Calculated properties

## TiN/o-Hf0.5Zr0.5O2/TiN stack in short circuit ((001)-oriented Pca2_1 film, Ti-terminated (111) electrodes), 8 cation planes thick, ordered alloy, rock-salt TiN strained to fit the film, abrupt single-domain model, polarization counted from cubic fluorite, with Ru in place of the metal of the electrode's first plane at its top interface
r2SCAN+rVV10 results
remark: not checked against measurements
polarisation-induced change in mean electron barrier Δφ_n (both interfaces, up state minus down state): 1.06 eV
areal energy difference ΔE/A (polarised up minus polarised down): -1.22 J/m2
top-electrode voltage at which both polarization states are equally stable (to first order): 1.06 V

## short-circuited Ru(0001)/wurtzite Al0.67Sc0.33N(0001)/Ru(0001) capacitor, 8 cation planes thick, ordered alloy with zigzag chains of the rarer cation, hcp Ru strained to fit the film, abrupt single-domain model, with 2/3 N added for each outermost cation at its top interface
PBEsol on r2SCAN+rVV10 geometries results
remark: not checked against measurements
polarisation-induced change in mean electron barrier Δφ_n (both interfaces, up state minus down state): -0.21 eV
areal energy difference ΔE/A (polarised up minus polarised down): -1.90 J/m2